Simulation summary

DFT-r2SCAN gives a (112̄0)-oriented surface of rhombohedral Cd₄ZnS₅ (No. 160) an ionization potential of 6.23 eV. DFT-r2SCAN gives hexagonal Dy₅Tl₃ (No. 193) a formation energy of -0.45 eV/atom.